Q: What does LAK on r2SCAN geometries give for an O atom (bonded to 2 In and 1 Zn at 1.89 to 2.10 Å) in a-InGaZnO$_4$ (low density, 4.75 g/cc) (melt-quench model no. 5, without defects) (remark: such values missed their lab check; a learned potential made the glass)?
A: The ¹⁷O quadrupole coupling constant (C_Q) is 4.76 MHz.